Calculated properties

compound & symmetry & system & theory & shear modulus [GPa] & Young's modulus [GPa] \\
\hline
Nb2V5MnSiB4 & Imm2 & no spin & DFT (r2SCAN) & 82.2 & 220 \\